[r2SCAN meta-GGA] Ir3Co4 (P-1): DOS within ~0.4 eV of EF = 1.238 states/eV per atom, spin polarization near the Fermi level = -17.21 %, maximum spin magnetic moment on a single atom = 1.969 μ_B
[r2SCAN+D3(BJ)-ATM] AuAgC4N4 (P2/c), Se substituting for N (site 2 of 2), 1 in 16: total spin magnetic moment of the cell = 1 μ_B, maximum spin magnetic moment on a single atom = 0.196 μ_B
[r2SCAN meta-GGA] V2Ni3O8 (Cmce), Pt dopant on a Ni site (site 2 of 2), 1 in 6: energy of substitution = 3.7 eV
[MS-B86bl] Hf3SnS8 (P2/m), La substituting for Hf (site 1 of 2), 1 in 6 (remark: doubtful): total spin magnetic moment of the cell = 0.333 μ_B, maximum spin magnetic moment on a single atom = 0.053 μ_B
[r2SCAN meta-GGA] filled beta-Mn-type Ni2Mo3N, neutral interstitial C, 24-atom cell: maximum host-atom displacement = 0.370 Å
[MACE-MPA-0 (machine-learned potential)] AlNiHf (P-62m), Au dopant on a Ni site (6-fold site), 1 in 9 (remark: doubtful: it relaxed to a cell whose proportions differ from the given one's by over 8%): energy of substitution = 0.7 eV
[DFT (PBEsol)] SiO2 (I-42d), Li substituting for Si, 12.5% Li: total spin magnetic moment of the cell = 3 μ_B, maximum spin magnetic moment on a single atom = 0.498 μ_B
[DFT-LDA] Nb2Ta4C5 (C2/m): DOS within ~0.4 eV of EF = 0.346 states/eV per atom
[WC] Pb2InI5 (Fmmm), Tl dopant on an In site, 1 in 4: calculated largest energy gap near the Fermi level = 1.747 eV, calculated HOMO-LUMO energy gap ΔEHL = 1.747 eV
[r2SCAN+rVV10] (110)-oriented Al3Cr2 surface (P4132), 9.1 Å film: surface formation energy = 2.6 J m-2
[AM05] YZn2Ga2 (Fmmm): DOS within ~0.4 eV of EF = 0.256 states/eV per atom
[SCAN+rVV10] wolframite-type MoFeO4 (P2/c): magnetization M = 0.7 μB/atom